DFT results

gaseous Fe(chd)(CO)3, name: tricarbonyl(1,3-cyclohexadiene)iron by ωB97M-V//ωB97X-D3(BJ) -> Fe 3d component of the MO hosting the attached electron after anion rearrangement 63 %, C 2p component of the MO hosting the attached electron after anion rearrangement 15 %, C 2s component of the MO hosting the attached electron after anion rearrangement 9 %, O 2p component of the MO hosting the attached electron after anion rearrangement 6 %, contribution from outside the free atoms' occupied shells to the added electron's orbital in the rearranged anion 5 %, r_rms of the excess-electron orbital (rearranged anion) 1.5 Å
cubic ordered Mg₀.₁₂₅Zn₀.₈₇₅Se (space group No. 216), substitutional niobium on the zinc site (Nb(Zn)), chemically ordered alloy, 4b site, 4 Se neighbors, mean bond length 2.47 Å by HSE06 (remark: less sure for a partly filled d or f shell; a charge may not be stable; the host's gap may be too narrow) -> (3+/2+) charge transition level above the VBM 0.02 eV, (3+/2+) charge transition level below the CBM 2.48 eV
bare tetragonal SrTiO₃(001), SrO-ended, after 5.0 O per nm² were each replaced by 2 Cl, removal of one surface atom as SrCl2(g), in-plane supercell area: 1.21 nm2 by rev-vdW-DF2//r2SCAN+rVV10 (remark: not checked against measurements; a rebuilt layer, which a real surface needn't reach; an upper bound) -> energy required for removal at the least strongly held site found, any ligands being taken from the surface 3.03 eV
zinc-blende ZnS(110), with one H2S for each top Zn, a third of them split into SH and H, surface Zn atom (bonded to 3 S, and to Br of the adsorbate; 2.0 Å below the adsorbate-free surface's top heavy atom) beside reacted HBr (split into Br (on Zn) and H (on S)), coverage 0.82 per nm² by HSE06 ΔSCF on r2SCAN+rVV10 geometries (remark: its lab check passed, but had no case like this; the surface is metastable, as it has a lower form; its calibration, in a metal, may not carry over; other products may be lower) -> Zn 2p3/2 core-level binding energy (CLBE, from the surface's pre-adsorption vacuum level, aligned to one measured peak) 1026.49 eV
the transition state for diffusion of C into the Si-terminated C49-TiSi2(021) surface, axes a < c < b, 1.2 C atoms/nm², between its most stable site on the surface and that up to 2.37 Å deep by rev-vdW-DF2 (remark: the real surface would probably be partly covered by its own adatoms) -> C height above the topmost atoms of the clean surface -0.01 Å, r(C–nearest Si) 1.89 Å, r(C–nearest Ti) 2.02 Å, C Bader charge -1.48 e
cubic Pt (space group No. 225), Cr substituting for Pt at the (111) coherent twin boundary by r2SCAN -> Q_Bader(Cr), site nearest the fault plane 1.20 e, dNN(Cr), site closest to fault plane 2.748 Å, Bader charge on Cr in the bulk-like region far from the fault 1.22 e, nearest-neighbor distance of Cr far from the fault 2.741 Å, defect relaxation volume away from the fault, in the bulk-like region -1.8 Å³
alpha-cristobalite SiO₂ (101) surface carrying 4.9 × 10¹⁴ single silanols/cm², band of the antisymmetric N-C stretch of CH3 bonded to N (3 modes per cell) at the reacting site after the step Ge-O-H* + Hf(NMe2)4 → Ge-O-Hf(NMe2)3* + HNMe2 (earlier: GeCl4 binds at O-H and loses Cl as HCl, then H2O replaces the grafted group's Cl with OH, releasing HCl (three times)), slab model with a cell area of 1.6 nm² by PBEsol (remark: the product may have lower forms) -> avg. bond length (stretching bonds) 1.450 Å
reaction Ru(cymene)(chd)* → Ru(cymene)* + chd* on Ru(10-11), chd: 1,3-cyclohexadiene, cymene: p-cymene by r2SCAN+rVV10//rev-vdW-DF2 (remark: this method puts whole depositions too far uphill) -> energy change of the surface reaction, each species adsorbed on its own -3.55 eV
fluorinated α-Al₂O₃(0001) slab with 15.3 nm⁻² bridging F, recoil ejection of Al from the surface, kick along the outward normal to the Al atom, which has 6 Al-O bonds to the surface and lies 2.89 Å below the highest atom, 1.37 nm² cell at 0 K, one trajectory after a recoil of 16.96 eV, the departing fragment being the kicked atoms with any ligands that hung on them, less any that have broken away by r2SCAN molecular dynamics -> normal kinetic energy of the departing fragment at 4.99 fs 14.99 eV, normal kinetic energy of the departing fragment at 10.42 fs 12.61 eV, normal kinetic energy of the departing fragment at 15.25 fs 11.37 eV, normal kinetic energy of the departing fragment at 21.46 fs 9.37 eV, normal kinetic energy of the departing fragment at 28.59 fs 6.03 eV, normal kinetic energy of the departing fragment at 36.37 fs 3.13 eV
NF₃ adsorbed on hydroxylated bixbyite In₂O₃(111) with 3.4 × 10¹⁴ bridging OH per cm², 0.56 intact molecules per nm² by r2SCAN+rVV10 (remark: not checked against measurements; at best metastable, as a reacted form is lower in r2SCAN+rVV10) -> ΔE_ads (negative means binding) -0.40 eV
lithium interstitial in amorphous Cu₅₀Ta₅₀, relaxed from the largest voids, site-averaged by r2SCAN (remark: not checked against measurements; a learned potential made the glass) -> dissolution energy relative to bulk Li 0.58 eV, saddle-point solution energy of the lowest-barrier hop vs. bulk Li 1.50 eV
rutile GeO₂, gallium-vacancy pair (Ga(Ge)–V(O)), charge 0, spin 1/2, about Cs symmetry, nucleus: O with 3 Ge at 1.87 to 1.93 Å, 1.93 Å from the atom with the most spin, mean of 2 alike by r2SCAN on HSE06 geometries (remark: this charge is never the stable one; in a test radical the isotropic part was over 25% off the all-electron value) -> isotropic hyperfine interaction with the oxygen-17 nucleus -72.5 MHz, ¹⁷O dipolar hyperfine coupling T (A∥ = a_iso + 2T) -8.01 MHz
gas-phase ligand exchange between Zr(CH₃)₂F₂ and Al(CH₃)₃ to form Zr(CH₃)₃F and Al(CH₃)₂F by PBE0-D3(BJ)//ωB97X-D3(BJ) (remark: not checked against measurements) -> enthalpy change of the reaction at 298 K 34.4 kJ/mol
4H-SiC, substitutional zinc on the silicon site (Zn(Si)), Si_h site, net magnetic moment 1 μB when the charge is -1 and 0 μB when it is -2 by r2SCAN -> ΔQ (-1/-2) 0.81 amu^½ Å, max. atomic displacement, -1/-2 0.07 Å
hexagonal La₂O₃, aluminum-vacancy pair (Al(La)–V(La)), q = -3, point group C1, approximately Cs by RPBE at r2SCAN's lattice -> average distance between the defect Al atom and 4 neighboring O atoms 1.813 Å
reaction Ir(MeCp)(cod)* → Ir(MeCp)* + cod* on Ir(111) precovered with 5.6 CO per nm², 1.61 nm² cell, cod: 1,5-cyclooctadiene by harmonic transition-state theory on rev-vdW-DF2 (remark: this method missed its lab check on clean surfaces' barriers; a lower path, on which other bonds change too, may exist; DFT didn't follow the whole path; may be too fast, as any rise to the separated fragments isn't counted) -> decadic logarithm of the forward rate coefficient in s⁻¹ at 200 °C -5.7, decadic logarithm of the forward rate coefficient in s⁻¹ at 300 °C -2.2, decadic logarithm of the forward rate coefficient in s⁻¹ at 400 °C 0.3, log10 γ (reaction probability per gas-phase collision with the surface, no blocking by the layer, 300 °C) -11.6